Calculated properties

At the optB88-vdW//rev-vdW-DF2 level, the CH₃C(C)CHCC adsorbate on Ru(0001) (remark: the same calculation in rev-vdW-DF2 missed its lab check) shows a formation energy referenced to gas-phase CH₄ and H₂ of 5.65 eV.

At the GGA-PBEsol level, the symmetrical tilt grain boundary (224̄3)[11̄00] in hcp hafnium (remark: the same calculation in r2SCAN missed its lab check) shows a grain boundary energy of 0.822 J m-2.

At the HSE level, Zn_{Hf} in hafnium zirconium oxide HfZrO₄ (Pc) (ordered alloy, lowest-energy configuration for each charge state) (remark: a doubtful state; not checked against measurements) shows a (0/-2) charge transition level above the VBM at -1.5% hydrostatic volume change of 1.395 eV, a (0/-2) charge transition level above the VBM at +1.5% hydrostatic volume change of 1.418 eV, a (0/-2) charge transition level above the VBM at -2% biaxial strain in the (001) plane of 1.419 eV, a (0/-2) charge transition level above the VBM at +2% biaxial strain in the (001) plane of 1.387 eV, a Fermi level above EV at which the stable charge state changes between 0 and -2, at -1% strain under uniaxial stress along [100] of 1.406 eV and a Fermi level above EV at which the stable charge state changes between 0 and -2, at +1% strain under uniaxial stress along [100] of 1.403 eV.

According to r²SCAN, a Zn atom (bonded to 4 O; 2.58 Å from the defect) at interstitial H (charge -1; as a hydroxyl; nearest metals Zn at 2.3 Å, Zn at 2.4 Å, Ga at 2.5 Å, Zn at 2.5 Å and Zn at 2.6 Å) in amorphous gallium zinc oxide with an atomic Ga:Zn ratio of 1:5 (remark: not checked against measurements; a learned potential made the glass; it may ionize in a larger cell; metals trap two of the electrons, and in HSE06 such forms are almost never as stable as charge +1; includes a lasting rearrangement of the glass; without the cell's charged background, about 0.2 eV higher per unit of positive charge; with the core hole its sign may differ) has an initial-state ΔBE(Zn 1s) vs. the Zn mean in the defect-free film of 0.41 eV and a Zn 1s binding energy shift in the initial-state approximation, relative to the same atom without the defect of 0.09 eV.

At the HISS level, F on O's site next to a vacancy of O in monoclinic HfO2 (P21/c) (on the O site with 3 Hf neighbours at a mean 2.08 Å and the O site with 3 Hf neighbours at a mean 2.08 Å, net spin 0 μB at charge +3 and 1 μB at charge +2) (remark: the pair isn't bound at some charges; such values missed their lab check) shows a reorganization energy in charge state +3, from the optimized geometry of charge state +2 of 1.40 eV, a Huang–Rhys factor for lattice relaxation after the charge-state change +2 → +3, evaluated in charge state +3 of 46, a ħΩ (charge +3, +3/+2 configuration coordinate) of 26 meV, a reorganization energy in charge state +2, from the optimized geometry of charge state +3 of 1.40 eV, a Huang–Rhys factor for lattice relaxation after the charge-state change +3 → +2, evaluated in charge state +2 of 45 and a ħΩ (charge +2, +3/+2 configuration coordinate) of 27 meV.

At the PBE0-D3(BJ)//ωB97X-D3(BJ) level, the gas-phase dissociative ionization e⁻ + ReMe → Re + CH3⁺ + 2 e⁻ (remark: not checked against measurements) shows an Eth (thermochemical, 0 K) of 12.18 eV.

According to r2SCAN+rVV10, a tantalum film strained to the in-plane lattice constant of bare, tungsten-terminated WC(0001) (film thickness 1 ML) has a WF of 4.98 eV, a d_min between first-ML atoms and substrate W of 2.75 Å, a net Bader charge per atom of the first layer of 0.14 e, a magnitude of the Hirshfeld spin population N↑ − N↓ per atom in the top layer of 0.00 μ_B and a surface-layer d-band centre with respect to the Fermi level of 1.09 eV.

According to r2SCAN ΔSCF on r2SCAN+rVV10 geometries, a C atom (bonded to 3 H and O; one of 4 alike) of intact adsorbed Hf(OMe)4 on TiN(111) slab capped by a complete O plane in place of the next N plane, with one O–H bond per three capping O atoms (surface coverage 1.08 nm⁻²) (remark: its lab check passed, but had no case like this; an idealized termination; the hole is probably overscreened in this small cell) has a binding energy of the C 1s photoemission line (zero at the Fermi level, calibrated using one measured line) of 287.65 eV.